amorphous In-Ga oxide (In:Ga = 1:5), O atom (neighbours Ga at 1.85 Å (which has 4 O), Ga at 1.88 Å (3 O), Ga at 1.90 Å (5 O); 2.54 Å from the defect) at an O vacancy holding one H (charge 0; as H on metal; the missing O was bonded to 4 Ga; nearest metals Ga at 1.9 Å, Ga at 2.1 Å, Ga at 2.5 Å, Ga at 2.5 Å and Ga at 2.6 Å) / HSE06 on r2SCAN geometries (remark: not checked against measurements; a learned potential made the glass; it may ionize in a larger cell; this form is never the stable one in HSE06) / isotropic ¹⁷O hyperfine coupling -90.0 MHz / principal ¹⁷O hyperfine value (smallest in size) -82.0 MHz / principal ¹⁷O hyperfine value (middle in size) -83.0 MHz / principal ¹⁷O hyperfine value (largest in size) -106 MHz
interstitial C at the coincidence interface of C54 TiSi2(001) with two sheets of graphene, area per solute 0.59 nm², surface cells matched 1:4, θ = 0.1°, ε_graphene = -2.8% and -3.4%, a < b < c convention / r2SCAN+rVV10 (remark: not checked against measurements; an idealized interface, with no sites tried inside the graphene; may depend strongly on the coverage; may not be fully relaxed; the fracture surfaces are metastable) / free-surface segregation energy from an interstitial site in bulk TiSi2 (negative if bound) (solute on the TiSi2 fracture surface) -2.38 eV
SnSSe/ZrS2 van der Waals bilayer sliding from AbC AcB to AbC BaC stacking, upper SnSSe layer with Se facing ZrS2, S facing vacuum and Sn in between, stacking notation starts at the bottom, capitals mark anions, common in-plane lattice imposed on the layers / LDA (remark: not checked against measurements) / peak interlayer shear stress (out of AbC AcB stacking) 451 MPa
La on Al's site near the interface of amorphous Al2O3 on amorphous InGa3Zn2O8, 0.4 Å into the amorphous InGa3Zn2O8 from interface 1, at a site bonded to 5 O / HSE06 (remark: one site in one model; includes a wider rearrangement of the stack; involves a charge at which the stack's own anions bond to each other; not converged with the cell's size) / effective correlation energy U (charge +1) -1.80 eV
zinc-blende InP in F-43m, B on In's site next to interstitial H, charge 0, spin 1/2, about C3v symmetry, nucleus: In with 4 P at 2.55 to 2.56 Å, 6.29 Å from the atom with the most spin, mean of 3 alike / r2SCAN on HSE06 geometries (remark: this charge is never the stable one; the isotropic part lacks core polarization; in a test radical the isotropic part was over 25% off the all-electron value) / isotropic ¹¹⁵In hyperfine coupling a 31.8 MHz / axial ¹¹⁵In hyperfine coupling b (A∥ = a + 2b) 3.20 MHz
C-type Y2O3, pair made of a Hf substitutional on Y and an Al substitutional on Y, charge 0, spin 1/2, on the Y site with 6 O at a mean 2.28 Å and the Y site with 6 O at a mean 2.28 Å, about C1 symmetry, nucleus: Y with 6 O at 2.24 to 2.38 Å, 3.79 Å from the atom with the most spin / r2SCAN on HSE06 geometries / net spin on the atom (in its Voronoi cell) 0.108 electrons
reaction Ni(iPr-amd)2(g) + 5/2 [AlH(CH3)2]2(g) → NiAl3(s) + 2 Al(iPr-amd)(CH3)2(g) + CH3(g) + 5 CH4(g), iPr-amd: N,N'-diisopropylacetamidinate / ωB97M(2) with measured sublimation enthalpies and rev-vdW-DF2's formation energy of the solid (remark: the same calculation in ωB97M-V missed its lab check) / reaction enthalpy at 298 K -5.40 eV
clean GaAs(110) surface under −1.5% in-plane strain, reaction AsH3(g) → AsH2* + H* (dissociative adsorption; AsH2 goes to the Ga atom and H to the As atom) at two bonded surface atoms (bare Ga and bare As), surface supercell of 1.31 nm² / RPBE//r2SCAN+rVV10 (remark: not checked against measurements) / adsorption energy before reaction (negative if bound) -0.04 eV / reaction energy (from the separated reactants to the product) 0.44 eV / reaction energy (from the separated reactants to the product, at the best site found) -0.11 eV
acidic Si–O hydrolysis (cluster: SiF3-OSiH3, model for: SiO2, etchant: aq. H3O⁺), explicit solvation by 4 further H2O, 1 mol dm⁻³ etchant, by an associative mechanism / B3LYP-D4/C-PCM (remark: this method missed its lab check; probably too high, as the hydronium must stay beside the bond) / Gibbs energy rise at 25 °C (between the two points that set ωB97M-V's barrier) 55.7 kJ/mol
amorphous mixed oxide of indium, gallium and zinc in the atomic proportions 2:1:3, O atom (bonded to 1 In, 1 Ga and 1 Zn; 2.13 Å from the defect) at interstitial H (charge +1; as a hydroxyl; nearest metals Zn at 2.4 Å, In at 2.7 Å, In at 2.7 Å, Zn at 2.9 Å and Zn at 3.0 Å) / HSE06 on r2SCAN geometries (remark: such values missed their lab check; a learned potential made the glass) / quadrupole coupling C_Q of ¹⁷O 4.25 MHz
single TiOCl2 sheet adopting the NbOI2 crystal structure, initialized with a polar distortion and relaxed / LDA (remark: not checked against measurements) / valence band maximum relative to the vacuum above -7.674 eV / conduction band minimum relative to the vacuum above -5.874 eV
acid–base equilibrium [Ce(C2H5NO2)(OH)(H2O)5]³⁺ ⇌ H⁺ + [CeO(C2H5NO2)(H2O)5]²⁺ in aqueous medium, ligand, in any protonation state: glycinate / PBE0-D3(BJ)/SMD//B3LYP-D4 with no outer waters and a literature proton hydration energy (remark: the same calculation in ωB97M-V/SMD missed its lab check; the method's mean absolute error on like measurements is 4.1 log units) / pKa at 25 °C -1.1
gaseous CrO2(NMe2)2⁻, doublet, anion of: bis(dimethylamido)dioxochromium / ωB97X-D3(BJ) / Cr-O distance (center to ligand) 1.595 Å / Cr-N distance (center to ligand) 1.892 Å / N-Cr-N angle 99 degrees / smallest N-Cr-O angle 109 degrees / largest N-Cr-O angle 110 degrees / O-Cr-O angle 119 degrees
theta-Al2O3, H interstitial, total magnetic moment 0 μB for q = +1 and 1 μB for q = 0 / r2SCAN (remark: one charge is never the lowest (negative U); from an extrapolated curve; such barriers missed their lab check, and real ones can be far lower) / classical capture barrier from the configuration-coordinate curves (electron capture at charge +1) 0.38 eV / Marcus capture barrier (electron capture at charge +1) 0.37 eV / Marcus capture barrier (hole capture at charge 0) 0.07 eV
amorphous mixed oxide of indium, gallium and zinc in the atomic proportions 2:3:1, In atom (bonded to 6 O at 2.09 to 2.30 Å), quenched structure 8, no defects / r2SCAN (remark: such values missed their lab check, which had only other elements; a learned potential made the glass) / quadrupole coupling C_Q of ¹¹⁵In -276 MHz / field-gradient asymmetry η 0.53
HCOOH* dissociation to CHOH* + O* at the (111) surface of platinum / harmonic transition-state theory on RPBE//rev-vdW-DF2 / log10 of the forward rate constant in s⁻¹ (200 °C) -7.0 / log10 of the forward rate constant in s⁻¹ (300 °C) -3.7 / log10 of the forward rate constant in s⁻¹ (400 °C) -1.4 / log10 of the backward rate constant in s⁻¹ (300 °C, per site at unit coverages) 6.7 / log10 of the reaction probability per collision from the gas (300 °C) -20.7
reaction Al(hfac)(CH3)* → Al(hfac)* + CH3* on Al/Cu-terminated η2-CuAl(001) (axes b < c < a), hfac: hexafluoroacetylacetonate / r2SCAN+rVV10//rev-vdW-DF2 (remark: the same calculation in rev-vdW-DF2 missed its lab check) / activation barrier from the adsorbed reactant 1.38 eV
Ge-I, pair made of a N substitutional and a C substitutional, at the measured lattice, charge -2, spin 1/2, about C1 symmetry, nucleus: Ge with 3 Ge at 2.49 to 2.53 Å, with the most spin / PBEsol on HSE06 geometries (remark: probably depends on the cell's size) / net spin on the atom (in its Voronoi cell) 0.127 electrons
Re in P63/mmc, hexagonal, C hopping between interstitial positions, at the highest-energy saddle point for 3D diffusion, C coordinated by 4 Re / r2SCAN / vibrational energy ħω of C in the fixed host (lower of two modes across the path) 67 meV / vibrational energy ħω of C in the fixed host (higher of two modes across the path) 108 meV
Ir(111) (clean), band of the C-C stretch of CH bonded to two C and Ru (the lower in wavenumber of 2 such; one mode per cell) at the reacting site after the step RuCp2 → Ru(C5H5)* + C5H5*, simulation cell of 1.0 nm² / rev-vdW-DF2 (remark: not checked against measurements; the product may have lower forms) / infrared intensity (per cell, field normal to the surface) 4.8 km/mol
silicon (100)-(2×1) surface with one NH2 group and one hydrogen atom per dimer and the groups lined up on one side of the row, band of the N-H stretch of NH bonded to Hf and Si (one mode per cell) at the reacting site after the step N-H* + Hf(NEtMe)4 → N-Hf(NEtMe)3* + HNEtMe, simulation cell of 1.2 nm² / r2SCAN+rVV10 (remark: not checked against measurements; the product may have lower forms) / infrared intensity (per cell, field normal to the surface) 0.0 km/mol
the gas-phase protolysis W(OH)3Cl3 + H2O → W(OH)4Cl2 + HCl / PBE0-D3(BJ)//ωB97X-D3(BJ) (remark: the same calculation in ωB97M-V missed its lab check on transition metals' reaction enthalpies) / reaction enthalpy at 298 K 0.1 kJ/mol
non-crystalline Ga-Zn oxide of metal composition Ga:Zn = 5:1, Ga atom (bonded to 4 O at 1.78 to 1.92 Å), quenched structure 3, no defects / r2SCAN (remark: such values missed their lab check; a learned potential made the glass) / quadrupole coupling C_Q of ⁷¹Ga 26.3 MHz / field-gradient asymmetry η 0.34
amorphous mixed oxide of indium, gallium and zinc in the atomic proportions 3:2:1, O vacancy holding one H (charge 0; as H on metal; the missing O was bonded to 2 In, 1 Ga and 1 Zn; nearest metals Zn at 1.9 Å, Ga at 2.0 Å, In at 2.5 Å, In at 3.0 Å and In at 3.6 Å) / HSE06 on r2SCAN geometries (remark: not checked against measurements; a learned potential made the glass; it may ionize in a larger cell; this form is never the stable one in HSE06) / standard deviation of the whole ESR pattern from In, Ga and H hyperfine splittings 132.1 mT / standard deviation of the whole ESR pattern from In, Ga and H hyperfine splittings (without the nucleus that adds most) 78.8 mT / participation ratio of the spin (as a share of a cell of about 170 atoms) 0.028